Calculated properties

Q: What does DFT (r2SCAN) give for Ca2CuGe2 in No. 12?
A: The bulk modulus is 61 GPa.

Q: What does r2SCAN+rVV10 give for BaCaMgSbAs in No. 36?
A: The bulk modulus is 42 GPa.

Task: estimate the DFT (r2SCAN) result for ZrAlSi in No. 63.
Answer: bulk modulus 132 GPa

Task: estimate the DFT (r2SCAN) result for RbLi6SbO6 in No. 166.
Answer: bulk modulus 98 GPa

Task: estimate the r2SCAN+rVV10 result for Ta2PtS6 in No. 12.
Answer: bulk modulus 50 GPa

Task: estimate the DFT (r2SCAN) result for Ti2AuZn2 in No. 127.
Answer: bulk modulus 125 GPa

Q: What does DFT (r2SCAN) give for KCa(CO3)F in No. 187?
A: The bulk modulus is 60 GPa.

Q: What does DFT (r2SCAN) give for LiSr2Ge3 in No. 69?
A: The bulk modulus is 44 GPa.

Q: What does r2SCAN+rVV10 give for RbMnP in No. 129?
A: The bulk modulus is 29 GPa.

Task: estimate the r2SCAN+U result for Sr8Mn3RuO16 in No. 139.
Answer: bulk modulus 133 GPa

Task: estimate the DFT (r2SCAN) result for Y4ScIn5 in No. 123.
Answer: bulk modulus 63 GPa

Q: What does DFT (r2SCAN) give for Sc2Rh4InAl in P4/mmm?
A: The bulk modulus is 172 GPa.

Task: estimate the DFT (r2SCAN) result for Mg2WO5 in No. 63.
Answer: bulk modulus 133 GPa

Q: What does DFT (r2SCAN) give for GaSnSbO6 in No. 163?
A: The bulk modulus is 209 GPa.

Task: estimate the DFT (r2SCAN) result for Zr4CN in No. 74.
Answer: bulk modulus 139 GPa

Task: estimate the DFT (r2SCAN) result for Tb3O2(SeO3)2Cl in Pnma.
Answer: bulk modulus 78 GPa